Computed values

compound & case & theory & remark & result \\
\hline
HfO2 + 12.5 at.% La (cation basis), orthorhombic Pbca, antipolar, with 3.12% of O sites empty to balance the dopant charge & -2% biaxial strain relative to the polar phase's (111) plane, lowest-energy orientation for this phase, one Hf28La4O62 SQS cell & HSE06 on r²SCAN+rVV10 geometries & not checked against measurements & calculated energy gap (counting any defect levels) 5.5 eV \\
polar orthorhombic (Pca21) Hf0.5Zr0.5O2 with Ce on 12.5% of the cation sites & clamped to the polar phase's (111) plane at +2% biaxial strain, in its own lowest orientation, one quasi-random Hf14Zr14Ce4O64 cell & LDA & not checked against measurements & calculated energy gap (counting any defect levels) 2.0 eV \\
polar orthorhombic (Pca21) HfO2 with La on 6.25% of the cation sites and Ta on 6.25% of the cation sites & clamped to the polar phase's (001) plane at -2% biaxial strain, in its own lowest orientation, one quasi-random Hf28La2Ta2O64 cell & HSE06 on r²SCAN+rVV10 geometries & not checked against measurements & calculated energy gap (counting any defect levels) 5.3 eV \\
monoclinic P21/c HfO2 co-doped with Y (3.12%) and V (3.12%) on the cation sublattice & stress-free, Hf30YVO64 SQS supercell, one configuration & HSE06 & not checked against measurements & calculated energy gap (counting any defect levels) 3.3 eV \\
a bilayer of PtSSe (Se-Pt-S from the bottom) on HfS2 in AbC AcB stacking & sites lettered from the bottom, anions in capitals, strained to a common lattice & HSE06 on r²SCAN+rVV10 geometries & not checked against measurements & calculated energy gap 1.2 eV \\
Ca/Hf co-substituted GaN in the layered hexagonal phase, kept flat, with cation-site fractions of 8.33% and 8.33%, respectively & in-plane lattice fixed to that of wurtzite (0001) at 0% biaxial strain, one Ga40Ca4Hf4N48 special quasirandom structure & LDA & the same calculation in HSE06 missed its lab check & calculated energy gap (counting any defect levels) 1.7 eV \\
non-polar orthorhombic (Pbcn) HfO2 with La on 6.25% of the cation sites, compensating vacancies on 1.56% of the O sites and uncompensated vacancies on 1.56% of the O sites & stress-free, Hf30La2O62 SQS supercell, one configuration & HSE06 on r²SCAN+rVV10 geometries & not checked against measurements & calculated energy gap (counting any defect levels) 2.2 eV \\
zinc blende AlN co-doped with 8.33% Zn and 8.33% Sn on the cation sites & stress-free, Al40Zn4Sn4N48 SQS supercell, one configuration & HSE06 on r²SCAN+rVV10 geometries & this method missed its lab check & calculated energy gap (counting any defect levels) 3.2 eV \\